First-principles data

compound & space group & system & theory & E_vac − E_CBM [eV] \\
\hline
clinopyroxene MgGeO3 & C2/c & (001) surface, 10.2 Å film & DFT (r2SCAN) & 3.41 \\
Tl3Cl2I & P-6m2 & (11-20) surface, 6.9 Å film & DFT-PBE & 2.98 \\
NaNO2 & Imm2 & (100) surface, 3.5 Å film & DFT (r2SCAN) & 2.83 \\
tetragonal calcium carbide & - & (110) face, 8.1 Å thick & PBEsol+D3 & 3.46 \\